## Zr5Te6 (space group P-3m1)
OFR2 results
remark: doubtful: it includes the strain energy of another functional's geometry
formation enthalpy: -1.00 eV per atom

## InAlPAs (space group Cm)
PET-OMAD-S (machine-learned potential) results
V/N: 24.0 Å³ per atom

## ScV2Ga4 (space group I4/mmm), (101) surface plane, 16.0 Å film
HLE17 results
electronic density of states near the Fermi level (within about 0.2 eV): 0.774 states/eV per atom

## MgVO2 (space group C2/m)
DFT-r2SCAN results
largest atomic spin magnetic moment: 2.278 μB